Computed values

Within r2SCAN, dissolved Si in AuAl2 in Fm-3m (rich limits set by the pure elements or spontaneous vacancies, ignoring other compounds) (remark: this method missed its lab check) is found to have a Q (V_Al mechanism, equilibrium, Au-rich, from the most stable site) of 2.31 eV and an equilibrium activation energy Q for diffusion via Al vacancies in the Al-rich limit, measured from its lowest-energy site of 4.04 eV. Within r2SCAN, Nb dissolved in platinum dialuminide in Fm-3m, cubic (rich limits set by the pure elements or spontaneous vacancies, ignoring other compounds) (remark: this method missed its lab check) is found to have a Q (V_Al mechanism, equilibrium, Pt-rich, from the most stable site) of 2.13 eV and an equilibrium activation energy Q for diffusion via Al vacancies in the Al-rich limit, measured from its lowest-energy site of 3.58 eV. Si dissolved in rhodium aluminide in Pm-3m, cubic (rich limits set by the pure elements or spontaneous vacancies, ignoring other compounds) was studied in r2SCAN (remark: this method missed its lab check), where its Q (V_Al mechanism, equilibrium, Rh-rich, from the most stable site) equals 1.99 eV and its equilibrium activation energy Q for diffusion via Al vacancies in the Al-rich limit, measured from its lowest-energy site equals 3.78 eV. Dissolved Cu in Ni2Al3 in P-3m1 (rich limits set by the pure elements or spontaneous vacancies, ignoring other compounds) was studied in PBEsol on r2SCAN geometries (remark: the same calculation in r2SCAN missed its lab check; this route is in doubt), where its Q (V_Al mechanism, equilibrium, Ni-rich, from the most stable site) equals 3.13 eV and its equilibrium activation energy Q for diffusion via Al vacancies in the Al-rich limit, measured from its lowest-energy site equals 6.19 eV. Within PBEsol on r2SCAN geometries, dissolved Cd in Al3Sc in Pm-3m (rich limits set by the pure elements or spontaneous vacancies, ignoring other compounds) (remark: the same calculation in r2SCAN missed its lab check) is found to have an equilibrium activation energy Q for diffusion via Al vacancies in the Al-rich limit, measured from its lowest-energy site of 2.56 eV and a Q (V_Al mechanism, equilibrium, Sc-rich, from the most stable site) of 1.93 eV. Mo dissolved in niobium trialuminide in I4/mmm, tetragonal (rich limits set by the pure elements or spontaneous vacancies, ignoring other compounds) was studied in PBEsol on r2SCAN geometries (remark: the same calculation in r2SCAN missed its lab check; this route is in doubt), where its Q (V_Al mechanism, equilibrium, Nb-rich, from the most stable site) equals 3.39 eV and its equilibrium activation energy Q for diffusion via Al vacancies in the Al-rich limit, measured from its lowest-energy site equals 6.22 eV. Re dissolved in titanium trialuminide in I4/mmm, tetragonal (rich limits set by the pure elements or spontaneous vacancies, ignoring other compounds) was studied in r2SCAN (remark: this method missed its lab check; this route is in doubt), where its Q (V_Al mechanism, equilibrium, Ti-rich, from the most stable site) equals 2.91 eV and its equilibrium activation energy Q for diffusion via Al vacancies in the Al-rich limit, measured from its lowest-energy site equals 5.66 eV. Within PBEsol on r2SCAN geometries, V dissolved in copper dialuminide in I4/mcm, tetragonal (rich limits set by the pure elements or spontaneous vacancies, ignoring other compounds) (remark: the same calculation in r2SCAN missed its lab check; this route is in doubt) is found to have a Q (V_Al mechanism, equilibrium, Cu-rich, from the most stable site) of 1.93 eV and an equilibrium activation energy Q for diffusion via Al vacancies in the Al-rich limit, measured from its lowest-energy site of 2.27 eV.